At the DFT (r2SCAN) level, BaNiNpN3 (space group Cmcm) shows a magnetic moment of 0.00 μB per atom.
According to r2SCAN+rVV10, LaOs2Ge2 (space group I4/mmm, #139) has a magnetic moment of 0.00 μB per atom.
According to DFT (r2SCAN), La3HfBi5 (space group P6_3/mcm, #193) has a magnetic moment of 0.00 μB per atom.
At the DFT (r2SCAN) level, LaMg2Si2 (space group P4/mmm) shows a magnetic moment of 0.00 μB per atom.
According to r2SCAN+D4, C2H2NCl2 (space group C2/m) has a magnetic moment of 0.00 μB per atom.
According to hybrid DFT (HSE06), KMn3O4 (space group I-4, #82) has a magnetic moment of 0.50 μB per atom.
According to r2SCANh, CdS2O7 (space group P2_1, #4) has a magnetic moment of 0.00 μB per atom.
At the DFT (r2SCAN) level, AcHfF7 (space group P2_1/m, #11) shows a magnetic moment of 0.00 μB per atom.
At the DFT (PBE) level, Ca2BeP2 (space group Ibam) shows a magnetic moment of 0.00 μB per atom.
According to DFT (r2SCAN), GdN3Se (space group Pm-3m, #221) has a magnetic moment of 1.36 μB per atom.
According to r2SCAN+rVV10, Mg(OH)2 (space group Fdd2) has a magnetic moment of 0.00 μB per atom.
According to r2SCAN+U, NaMgMoF6 (space group P-31c) (remark: the magnetic order is undecided) has a magnetic moment of 0.33 μB per atom.
At the r2SCAN+rVV10 level, AgPbSF (space group P4bm) shows a magnetic moment of 0.00 μB per atom.
At the DFT (r2SCAN) level, CaTcSiO5 (space group C2/c, #15) shows a magnetic moment of 0.00 μB per atom.
At the r2SCAN+U+rVV10 level, RbVWBr6 (space group P3m1, #156) shows a magnetic moment of 0.00 μB per atom.
At the DFT (r2SCAN) level, Li4Ag2F11 (space group Cm, #8) shows a magnetic moment of 0.00 μB per atom.
At the r2SCAN+U level, NaFe2F6 (space group P4_2nm, #102) shows a magnetic moment of 0.11 μB per atom.
According to r2SCAN+rVV10, HgPt2I6 (space group P1, #1) has a magnetic moment of 0.00 μB per atom.
According to DFT (r2SCAN), Cu2B2S3 (space group C2/m) has a magnetic moment of 0.00 μB per atom.
According to DFT (r2SCAN), UB2N (space group R-3m, #166) has a magnetic moment of 0.00 μB per atom.
According to HSE06+D3, LaBiO2I2 (space group P4mm, #99) has a magnetic moment of 0.00 μB per atom.
At the r2SCANh level, LiCdBO3 (space group P-1, #2) shows a magnetic moment of 0.00 μB per atom.
At the DFT (PBE) level, BaSnS2 (space group P2_1/c, #14) shows a magnetic moment of 0.00 μB per atom.
At the DFT (PBE) level, RbPrTe4 (space group P4/nbm, #125) (remark: 4f moments left out) shows a magnetic moment of 0.00 μB per atom.
According to DFT (r2SCAN), CaFe2Se4 (space group I422) has a magnetic moment of 0.00 μB per atom.
At the r2SCAN+U+rVV10 level, RaMnO(BO3) (space group P-6, #174) shows a magnetic moment of 0.00 μB per atom.
According to r2SCAN+rVV10, CsLuI2Cl2 (space group P2/c, #13) has a magnetic moment of 0.00 μB per atom.
At the DFT (r2SCAN) level, Mn2Ir4AlGe (space group P4/mmm, #123) shows a magnetic moment of 1.14 μB per atom.
According to DFT (r2SCAN), Na5LuO4 (space group C2, #5) has a magnetic moment of 0.00 μB per atom.
According to r2SCAN+rVV10, LiHgBr3 (space group Pnma, #62) has a magnetic moment of 0.00 μB per atom.
According to DFT (r2SCAN), NaAgZr2F11 (space group C2/m) has a magnetic moment of 0.00 μB per atom.
According to DFT (r2SCAN), CaAl2SiO6 (space group P-1) has a magnetic moment of 0.00 μB per atom.